DFT results

hybrid DFT (HSE06) gives the Sr-Ge pair (Sr_Zr–Ge_Zr) in monoclinic ZrO2 (charge -1, spin 1/2, about C1 symmetry, nucleus: O with 3 Zr at 2.06 to 2.14 Å, 2.71 Å from the atom with the most spin) (remark: this charge is never the stable one) a ¹⁷O isotropic hyperfine coupling constant of -4.34 MHz, an A_dip(¹⁷O) (A∥ = A_iso + 2A_dip) of -3.12 MHz, a ¹⁷O quadrupolar coupling constant C_Q of -0.60 MHz, a nuclear quadrupole coupling asymmetry η of 0.25, an integrated spin magnetization in the atom's Voronoi volume of 0.017 electrons and a s contribution to the site's PAW-sphere spin magnetisation of 0.001 electrons. PBEsol on HSE06 geometries predicts that the H-Al pair (H_i–Al_Y) in cubic Y2O3 (charge +2, spin 1/2, on the Y site with 6 O at a mean 2.28 Å, about C1 symmetry, nucleus: O with 3 Y at 2.25 to 2.35 Å, with the most spin) has a ¹⁷O isotropic hyperfine coupling constant of -21.7 MHz, an A_dip(¹⁷O) (A∥ = A_iso + 2A_dip) of -88.5 MHz, a ¹⁷O quadrupolar coupling constant C_Q of -10.0 MHz and an integrated spin magnetization in the atom's Voronoi volume of 0.607 electrons. r²SCAN on HSE06 geometries predicts that the Y-Ga pair (Y_Zr–Ga_Hf) in ordered Hf0.5Zr0.5O2 (Pc, #7) (polar orthorhombic phase, Hf and Zr in alternate (001) planes, charge -1, spin 1/2, about C1 symmetry, nucleus: O with 1 Hf at 2.04 Å, 1 Ga at 2.06 Å and 1 Zr at 2.19 Å, 2.58 Å from the atom with the most spin) (remark: this charge is never the stable one; in a test radical the isotropic part was over 25% off the all-electron value) has a ¹⁷O isotropic hyperfine coupling constant of -19.0 MHz and an A_dip(¹⁷O) (A∥ = A_iso + 2A_dip) of -16.7 MHz. PBEsol on HSE06 geometries gives the H-S pair (H_i–S_O) in baddeleyite-type HfO2 (charge 0, spin 1/2, on the O site with 3 Hf at a mean 2.08 Å, about C1 symmetry, nucleus: O with 3 Hf at 2.08 to 2.12 Å, 4.16 Å from the atom with the most spin) (remark: this charge is never the stable one) a ¹⁷O isotropic hyperfine coupling constant of -13.5 MHz, an A_dip(¹⁷O) (A∥ = A_iso + 2A_dip) of -4.58 MHz, a ¹⁷O quadrupolar coupling constant C_Q of -1.08 MHz and an integrated spin magnetization in the atom's Voronoi volume of 0.032 electrons. DD-PBE0 on HSE06 geometries predicts that Ti-site Ni (Ni_Ti) in anatase (TiO2) (charge +1, spin 1/2, about Cs symmetry, nucleus: O with 1 Ni at 1.84 Å and 2 Ti at 2.17 to 2.39 Å, with the most spin) (remark: a lower, rearranged state exists) has a ¹⁷O isotropic hyperfine coupling constant of -49.0 MHz, an A_dip(¹⁷O) (A∥ = A_iso + 2A_dip) of -129 MHz, a ¹⁷O quadrupolar coupling constant C_Q of -12.1 MHz and an integrated spin magnetization in the atom's Voronoi volume of 0.890 electrons. hybrid DFT (HSE06) predicts that the N-N pair (N_O–N_O) in hexagonal La2O3 (P-3m1, #164) (charge +2, spin 1, on the O site with 6 La at a mean 2.73 Å and the O site with 4 La at a mean 2.39 Å, about Cs symmetry, nucleus: O with 6 La at 2.61 to 2.88 Å, 4.11 Å from the atom with the most spin, mean of 2 alike) has a ¹⁷O isotropic hyperfine coupling constant of -0.87 MHz, an A_dip(¹⁷O) (A∥ = A_iso + 2A_dip) of -0.66 MHz, a ¹⁷O quadrupolar coupling constant C_Q of 0.60 MHz, a nuclear quadrupole coupling asymmetry η of 0.67, an integrated spin magnetization in the atom's Voronoi volume of 0.009 electrons and a p-orbital spin population in the atom's PAW sphere of 0.005 electrons. hybrid DFT (HSE06) gives the Zn-N pair (Zn_Al–N_O) in sapphire (Al2O3) (charge +1, spin 1/2, about C1 symmetry, nucleus: O with 1 N at 1.42 Å, 1 Zn at 1.97 Å and 2 Al at 1.99 to 2.16 Å, 1.42 Å from the atom with the most spin) (remark: this charge is never the stable one) a ¹⁷O isotropic hyperfine coupling constant of -14.3 MHz, an A_dip(¹⁷O) (A∥ = A_iso + 2A_dip) of -23.3 MHz, a ¹⁷O quadrupolar coupling constant C_Q of -12.5 MHz, a nuclear quadrupole coupling asymmetry η of 0.50, an integrated spin magnetization in the atom's Voronoi volume of 0.114 electrons and a s contribution to the site's PAW-sphere spin magnetisation of 0.002 electrons. DD-PBE0 on HSE06 geometries predicts that Si-site Ag (Ag_Si) in alpha-quartz SiO2 (charge +1, spin 1, about C1 symmetry, nucleus: O with 2 Si at 1.60 to 1.62 Å, 2.54 Å from the atom with the most spin) (remark: a lower, rearranged state exists; may be spin-contaminated) has a ¹⁷O isotropic hyperfine coupling constant of -2.15 MHz, an A_dip(¹⁷O) (A∥ = A_iso + 2A_dip) of -4.86 MHz, a ¹⁷O quadrupolar coupling constant C_Q of -5.38 MHz and an integrated spin magnetization in the atom's Voronoi volume of 0.048 electrons. DD-PBE0 on HSE06 geometries gives the N-N pair (N_O–N_O) in B1 MgO (charge +3, spin 1/2, about C2v symmetry, nucleus: O with 6 Mg at 2.08 to 2.20 Å, 3.03 Å from the atom with the most spin, mean of 4 alike) a ¹⁷O isotropic hyperfine coupling constant of -3.44 MHz, an A_dip(¹⁷O) (A∥ = A_iso + 2A_dip) of -1.48 MHz, a ¹⁷O quadrupolar coupling constant C_Q of 0.68 MHz and an integrated spin magnetization in the atom's Voronoi volume of 0.006 electrons. r²SCAN on HSE06 geometries gives the Li-Fe pair (Li_Ga–Fe_Ga) in monoclinic Ga2O3 (charge -2, spin 5/2, on the Ga site with 6 O at a mean 2.00 Å and the Ga site with 6 O at a mean 2.00 Å, about C1 symmetry, nucleus: O with 2 Ga at 1.82 to 1.92 Å and 1 Fe at 2.03 Å, 2.03 Å from the atom with the most spin) (remark: in a test radical the isotropic part was over 25% off the all-electron value) a ¹⁷O isotropic hyperfine coupling constant of -14.6 MHz and an A_dip(¹⁷O) (A∥ = A_iso + 2A_dip) of -2.45 MHz. PBEsol on HSE06 geometries gives the Si-Al pair (Si_Ge–Al_Ge) in rutile GeO2 (charge 0, spin 1/2, about Cs symmetry, nucleus: O with 1 Si at 1.94 Å, 1 Al at 2.01 Å and 1 Ge at 2.02 Å, with the most spin) a ¹⁷O isotropic hyperfine coupling constant of -17.3 MHz, an A_dip(¹⁷O) (A∥ = A_iso + 2A_dip) of -57.0 MHz, a ¹⁷O quadrupolar coupling constant C_Q of -1.40 MHz and an integrated spin magnetization in the atom's Voronoi volume of 0.381 electrons. r²SCAN on HSE06 geometries predicts that the Si-N pair (Si_Hf–N_O) in tetragonal HfSiO4 (I41/amd, #141) (charge 0, spin 1/2, about Cs symmetry, nucleus: O with 1 Si at 1.63 Å and 2 Hf at 2.12 to 2.28 Å, 2.92 Å from the atom with the most spin, mean of 2 alike) (remark: in a test radical the isotropic part was over 25% off the all-electron value) has a ¹⁷O isotropic hyperfine coupling constant of -1.27 MHz and an A_dip(¹⁷O) (A∥ = A_iso + 2A_dip) of -2.23 MHz.